compound  space group  case  theory  result
C14H8Se2  P21/c, no. 14  -  GW (G0W0@r2SCAN)  calculated energy gap 4.17 eV
Au12Bi3Sb  Fmm2, no. 42  -  TM  mean density of states in a window of roughly ±0.4 eV centred on EF 0.374 states/eV per atom
C5H10F6N2O4Se2  P21/c, no. 14  -  DFT (LDA)  average volume per atom 10.6 A^3/atom
Mo3S4Se2  Cm  -  OFR2  hole conductivity effective mass (directional harmonic mean) 0.884 m₀
MgVO3  Cmcm  -3% biaxial strain in the (010) plane, other dimensions held  OFR2  reflectivity at 589 nm 15.74 %; real refractive index (589 nm) 2.158; imaginary refractive index (589 nm) 0.520; real refractive index (193 nm) 1.978; imaginary refractive index (193 nm) 0.931
Mo2WSi3C6  P3m1  -  DFT (r2SCAN)  density ρ 6.390 g/cm³; ⟨dNN⟩ 1.934 Å; a-axis length 3.117 Å; c-axis lattice parameter 16.44 Å; average distance from the Mo site to its 4 nearest neighbors 2.035 Å
TiSnTaSe6  P3m1, no. 156  -  PBEsol+DMFT  largest screened d-shell local moment in the paramagnetic phase 0.054 μB; highest instantaneous on-site magnetic moment of the d electrons 1.454 μB; QP mass enhancement 1.035
InAlB2N4  I-42m  -  hybrid DFT (HSE06)  density ρ 5.102 g/cm³; ⟨dNN⟩ 1.738 Å; a-axis length 4.065 Å; c-axis lattice parameter 8.642 Å; average distance from the Al site to its 4 nearest neighbors 1.871 Å